Calculated properties

Formula	Space group	System	Functional	Remark	Result
Ni3Ti-type Pd₃Zr	-	-	DFT (PBEsol)	-	density of states N(E) averaged over approximately E_F ± 0.4 eV 0.194 states/eV per atom
Bi₂S₄Sr	Cmcm	S-site As (next to 4 Bi), 12.5% As	PBEsol+SOC	-	total spin moment m_s of the cell 0.946 μB; max. atomic spin moment m_s 0.314 μB; largest single-atom μ_orb (magnitude) 0.011 μB
Co8Pt	I4/mmm	neutral Co vacancy (next to 10 Co and 2 Pt), 27-atom cell, Co-rich	r2SCAN+rVV10	doubtful: it includes the strain energy of another functional's geometry	ΔE_f 1.65 eV
NbNi₈	-	(100) thin film, about 11 Å thick ({110} on the underlying cubic axes), with Pd for the outermost Ni	DFT-LDA	doubtful: the smearing may have much effect on the result	magnetic moment per atom 0.00 μ_B/atom
magnesium indium selenide	I4̄2m	(101) facet, 20.7 Å film	HSE06 hybrid DFT	-	E_surf 0.44 J m⁻²
CaYAuSeTe2	Cmcm	Co substituting for Au, 1 in 6	HSE06 hybrid DFT	doubtful: it includes the strain energy of another functional's geometry	substitution energy -0.36 eV
La8GeSe4S3	R-3m	neutral Ge interstitial, 32-atom cell	r2SCAN meta-GGA	-	maximum atomic displacement in the host lattice 2.384 Å
Co₈MoNiTa₂	P3m1	neutral Co-site vacancy (next to 12 Co, 3 Mo and 1 Ta), 36-atom cell	HSE06 hybrid DFT	-	density of states N(E) averaged over approximately E_F ± 0.4 eV 0.414 states/eV per atom; degree of spin polarisation around E_F -14.52 %; total spin moment m_s of the cell 46.05 μB; max. atomic spin moment m_s 2.113 μB
Ga2Al2B3As7	I-4m2	-	DFT (PBEsol)	-	shear modulus (VRH average) 58.39 GPa; Hill Young's modulus E_H 144.4 GPa; c11 176.9 GPa; c12 29.07 GPa
MgNNi	P4₂/mmc	Mg-site Mn, 1 in 8	PET-OMat-S (machine-learned potential)	-	substitution energy 1.08 eV
In₃Mg₁₂Rh	P4/mmm	In-site Al (site 2 of 2), 8.33% Al	r2SCAN meta-GGA	-	density of states N(E) averaged over approximately E_F ± 0.4 eV 0.386 states/eV per atom
Ag₄Cu₃	I4mm	neutral Cu-site vacancy (site 2 of 3), 35-atom cell	HSE03	-	density of states N(E) averaged over approximately E_F ± 0.4 eV 0.244 states/eV per atom
Sr2GdO4	Pbam	(010) surface, 10.0 Å film	r2SCAN meta-GGA	-	work function φ 4.20 eV
Al₂As₃Ga₂P	Cm	-	r2SCAN meta-GGA	-	calculated widest DOS gap near the Fermi level E_F 1.687 eV; calculated gap between the highest occupied and lowest unoccupied levels 1.687 eV
Ga₂N₃Ti₅	R3̄m	-	r2SCAN meta-GGA	-	density of states N(E) averaged over approximately E_F ± 0.4 eV 0.446 states/eV per atom
Rh2Ni	Pmmn	-	DFT (PBEsol)	-	lowest optical-branch frequency at the BZ center (negative for an imaginary mode) 104.0 cm^-1
W3MoCrN5	P3m1	Zr substituting for W (site 2 of 3), 1 in 12	r2SCAN+SOC	-	substitution energy -3.86 eV
Ga₃InS₂Se₂	P3̄m1	-	HISS	-	calculated widest DOS gap near the Fermi level E_F 2.291 eV; calculated gap between the highest occupied and lowest unoccupied levels 2.291 eV
A15 Mo3Si	Pm-3n	-	r2SCAN-L	-	density of states N(E) averaged over approximately E_F ± 0.4 eV 0.495 states/eV per atom
Nb₃S	Pm3̄n	-	DFT (PBEsol)	-	bulk modulus K 183 GPa
BSc₃Tl	R3̄m	B-site C, 1 in 7	HISS	-	density of states N(E) averaged over approximately E_F ± 0.4 eV 0.534 states/eV per atom
Co₂Ga₃HfNi₂	P4̄m2	-	r2SCAN meta-GGA	doubtful: the cell and its end members may not have kept one structure	formation energy referenced to the P4/mmm phases of HfCo₄Ga₃ and HfNi₄Ga₃ 25.94 meV/atom
bismuth oxytelluride	I4/mmm	-	DFT (PBEsol)	-	calculated gap between the highest occupied and lowest unoccupied levels 0.000 eV
Cs₂F₆KTi	Fm3̄m	neutral F-site vacancy, 30-atom cell	DFT (PBEsol)	-	density of states N(E) averaged over approximately E_F ± 0.4 eV 0.420 states/eV per atom; degree of spin polarisation around E_F 96.17 %; total spin moment m_s of the cell 4 μB; max. atomic spin moment m_s 0.946 μB